First-principles data

At the HSE06 + transition-state theory with r2SCAN prefactors level, V_O defect in amorphous In-Ta oxide, In/Ta = 5/1 (site average) (remark: a learned potential made the glass; not checked against measurements; leaves out hops that are too fast for the theory, which lowers the mean) shows a log₁₀ Γv (Γv in s⁻¹), minimum-barrier vacancy hop, charge +2, T = 100 °C of 3.7, a log₁₀ Γv (Γv in s⁻¹), minimum-barrier vacancy hop, charge +2, T = 250 °C of 6.4 and a log₁₀ Γv (Γv in s⁻¹), minimum-barrier vacancy hop, charge +2, T = 400 °C of 7.3.
According to DD-PBE0 + transition-state theory with r2SCAN prefactors, oxygen vacancy containing two hydrogen atoms, low-density amorphous InGaZnO4, 5.53 g/cc (site average) (remark: a learned potential made the glass; not checked against measurements) has a log10 hop frequency per second over the lowest barrier taking two H bonded to metals to H2, charge 0, 100 °C of -5.8, a log10 hop frequency per second over the lowest barrier taking two H bonded to metals to H2, charge 0, 250 °C of -0.3 and a log10 hop frequency per second over the lowest barrier taking two H bonded to metals to H2, charge 0, 400 °C of 2.8.
According to DD-PBE0 + transition-state theory with r2SCAN prefactors, interstitial H in amorphous Ga-Sn-O with an Ga/Sn atomic ratio of 1/1 (site average) (remark: a learned potential made the glass; not checked against measurements; only 5 of 12 sites gave a value) has a log10 k_hop(100 °C) in s⁻¹, minimum-Ea transfer of H from a metal cation to a lattice oxygen giving OH, charge state -1 of 3.9, a log10 k_hop(250 °C) in s⁻¹, minimum-Ea transfer of H from a metal cation to a lattice oxygen giving OH, charge state -1 of 6.6 and a log10 k_hop(400 °C) in s⁻¹, minimum-Ea transfer of H from a metal cation to a lattice oxygen giving OH, charge state -1 of 8.1.
At the HISS + transition-state theory with r2SCAN prefactors level, H interstitial in amorphous In-Ga-Zn-O (In:Ga:Zn = 10:1:1) (site average) (remark: a learned potential made the glass; not checked against measurements) shows a log10 of the proton hop rate (s⁻¹) to another O, lowest-barrier hop, charge state +1, 100 °C of 3.2.